a free-standing (-111) film of 8 cation layers cut from monoclinic (P21/c) ZrO2, with 4 H2O taken up on each face per 44 Å² cell by r2SCAN+rVV10 (remark: not checked against measurements; some molecules are loosely bound and turn easily; sensitive to the arrangement of H; the k-mesh can miss a band edge) → electron affinity (from the bulk band edge, face with the higher vacuum level) 1.49 eV, electron affinity (from the bulk band edge, face with the lower vacuum level) 1.43 eV
freestanding Hf0.5Zr0.5O2 membrane with (001) faces and 6 cation layers, derived from the polar oIII polymorph (Pca2_1), polar c axis, alternating Hf/Zr planes, (1×2) surface cell, 1 O²⁻ added to the positive face and as many removed from the negative face per 53 Å² by one-shot HSE06 on r2SCAN+rVV10 orbitals and geometries (remark: not checked against measurements; it may have no barrier to the lower form; only metastable; the k-mesh can miss a band edge) → electron affinity (from the bulk band edge, polarization's positive face) 2.44 eV, electron affinity (from the bulk band edge, polarization's negative face) 3.07 eV
a free-standing (001) film of 6 cation layers cut from polar orthorhombic (Pca21) HfO2, polar axis c, with 2 H2O taken up on each face and 1 × (H⁺ taken off on the positive face and H⁺ added on the negative face) per 26 Å² cell by one-shot HSE06 on r2SCAN+rVV10 orbitals and geometries (remark: not checked against measurements; sensitive to the arrangement of H; the k-mesh can miss a band edge) → electron affinity (from the bulk band edge, polarization's positive face) 0.57 eV, electron affinity (from the bulk band edge, polarization's negative face) -0.19 eV